Simulation summary

Task: estimate the PBEsol result for CrB2 (chromium diboride) (R-3m) (cell parameters taken from MoB2) (remark: without LO-TO splitting).
Answer: highest-frequency Γ mode without LO–TO splitting 897 cm^-1

Task: estimate the PBEsol result for W2TiB2 (P4/mbm) (remark: without LO-TO splitting).
Answer: highest-frequency Γ mode without LO–TO splitting 668 cm^-1

Q: What does HSE12s give for SrCuSn2Si (I4mm) (remark: without LO-TO splitting)?
A: The highest-frequency Γ mode without LO–TO splitting is 313 cm^-1.

Task: estimate the r2SCAN result for PtGe2 (platinum digermanide) (Pnnm) (under uniaxial strain of +1.2% in the [001] direction) (remark: without LO-TO splitting).
Answer: highest-frequency Γ mode without LO–TO splitting 250 cm^-1

Q: What does r2SCAN give for YSeO3F (P21/m) (under uniaxial strain of +0.75% in the [100] direction) (remark: without LO-TO splitting)?
A: The highest-frequency Γ mode without LO–TO splitting is 866 cm^-1.

Q: What does PET-MAD-S 1.6 (machine-learned potential) give for LiAgAl2Se4 (I-4) (remark: without LO-TO splitting)?
A: The highest-frequency Γ mode without LO–TO splitting is 365 cm^-1.

Task: estimate the PBEsol result for rhombohedral bismuth (R-3m) (remark: without LO-TO splitting).
Answer: highest-frequency Γ mode without LO–TO splitting 98 cm^-1
Measurements on it find a highest zone-centre phonon of 90 cm⁻¹ (rhombohedral, single crystal, 300 K, Raman scattering).

Task: estimate the PET-OMAD-S (machine-learned potential) result for In2BiSbSe4 (P2/m) (+1.6% (001) biaxial strain, out-of-plane dimension fixed) (remark: without LO-TO splitting).
Answer: highest-frequency Γ mode without LO–TO splitting 151 cm^-1

Q: What does BLYP give for Mn2P (dimanganese phosphide) (I4/mcm) (remark: without LO-TO splitting)?
A: The highest-frequency Γ mode without LO–TO splitting is 435 cm^-1.

Q: What does PBEsol give for MgCd2Hg2Te5 (R3m) (-1% (0001) biaxial strain) (remark: without LO-TO splitting)?
A: The highest-frequency Γ mode without LO–TO splitting is 259 cm^-1.

Task: estimate the PBEsol result for MgZn2O3 (P3m1) (+3% (0001) biaxial strain) (remark: without LO-TO splitting).
Answer: highest-frequency Γ mode without LO–TO splitting 559 cm^-1

Task: estimate the r2SCAN result for ScZnInO4 (Imma) (remark: without LO-TO splitting).
Answer: highest-frequency Γ mode without LO–TO splitting 615 cm^-1

Q: What does r2SCAN give for Hg4CdSeTe4 (R3m) (remark: without LO-TO splitting)?
A: The highest-frequency Γ mode without LO–TO splitting is 159 cm^-1.

Q: What does HSE06 give for Heusler NbRu2Al (under uniaxial strain of +1% in the [111] direction) (remark: without LO-TO splitting)?
A: The highest-frequency Γ mode without LO–TO splitting is 313 cm^-1.

Q: What does r2SCAN give for In3Ga2P2Sb3 (C2) (+1.6% (010) biaxial strain) (remark: without LO-TO splitting)?
A: The highest-frequency Γ mode without LO–TO splitting is 324 cm^-1.

Q: What does HSE06 give for FeCoB2 (Imm2) (remark: doubtful: a missing or small moment may come from starting with too little spin, or none; without LO-TO splitting)?
A: The highest-frequency Γ mode without LO–TO splitting is 861 cm^-1.

Q: What does SevenNet-0 (machine-learned potential) give for WMnFeAl (F-43m) (remark: without LO-TO splitting)?
A: The highest-frequency Γ mode without LO–TO splitting is 338 cm^-1.

Q: What does EAM (force field) give for W2CuPd3 (Pmm2) (cell parameters taken from W2PtPd3) (remark: without LO-TO splitting)?
A: The highest-frequency Γ mode without LO–TO splitting is 176 cm^-1.

Q: What does SevenNet-0 (machine-learned potential) give for TlIrTe2 (P-3m1) (remark: without LO-TO splitting)?
A: The highest-frequency Γ mode without LO–TO splitting is 128 cm^-1.

Q: What does r2SCAN+D3(BJ) give for HfZrS3Te (P3m1) (+1.5% biaxial strain in the (0001) plane, other dimensions held) (remark: without LO-TO splitting)?
A: The highest-frequency Γ mode without LO–TO splitting is 321 cm^-1.

Q: What does HISS give for Ba2CaSbBr2Cl (P4/mmm) (remark: without LO-TO splitting)?
A: The highest-frequency Γ mode without LO–TO splitting is 160 cm^-1.

Task: estimate the PBEsol result for LaYTl2S4 (P2/m) (+0.8% (001) biaxial strain) (remark: without LO-TO splitting).
Answer: highest-frequency Γ mode without LO–TO splitting 258 cm^-1

Task: estimate the PBEsol+D3 result for CsNa2As (Fm-3m) (remark: without LO-TO splitting).
Answer: highest-frequency Γ mode without LO–TO splitting 159 cm^-1

Task: estimate the HSE06 result for Ta2WN3 (P-62c) (remark: without LO-TO splitting).
Answer: highest-frequency Γ mode without LO–TO splitting 694 cm^-1